Simulation summary

According to scalar-relativistic PBE0, an isolated pair of neutral Cu and Bi atoms (lowest electronic state found, relative to the separate atoms) (remark: not checked against measurements; lacks spin-orbit coupling, which matters here) has an E_int at R = 1.1 Å of 126.2 eV, an E_int at R = 1.2 Å of 79.31 eV, an E_int at R = 1.3 Å of 50.29 eV, an E_int at R = 1.4 Å of 31.67 eV, an E_int at R = 1.5 Å of 19.66 eV and an E_int at R = 1.6 Å of 11.88 eV.
At the scalar-relativistic MP2 level, the Mg + Br system (two neutral atoms in free space) (lowest-energy electronic solution found, vs. two non-interacting atoms) (remark: not checked against measurements) shows an E_int at R = 0.2 Å of 8042.3 eV, an E_int at R = 0.25 Å of 5049.5 eV, an E_int at R = 0.3 Å of 3304.4 eV, an E_int at R = 0.35 Å of 2243.1 eV, an E_int at R = 0.4 Å of 1580.8 eV and an E_int at R = 0.45 Å of 1154.6 eV.
At the scalar-relativistic r2SCAN level, the Rb + Cd system (two neutral atoms in free space) (lowest-energy electronic solution found, vs. two non-interacting atoms) (remark: not checked against measurements) shows an E_int at R = 2.2 Å of 3.581 eV, an E_int at R = 2.4 Å of 2.150 eV, an E_int at R = 2.6 Å of 1.244 eV, an E_int at R = 2.8 Å of 0.664 eV, an E_int at R = 3 Å of 0.307 eV and an E_int at R = 3.25 Å of 0.054 eV.
According to scalar-relativistic Hartree-Fock, the Ar + Cu system (two neutral atoms in free space) (lowest-energy electronic solution found, vs. two non-interacting atoms) (remark: not checked against measurements) has an E_int at R = 0.2 Å of 9827.1 eV, an E_int at R = 0.25 Å of 6103.9 eV, an E_int at R = 0.3 Å of 3930.2 eV, an E_int at R = 0.35 Å of 2637.8 eV, an E_int at R = 0.4 Å of 1849.5 eV and an E_int at R = 0.45 Å of 1348.8 eV.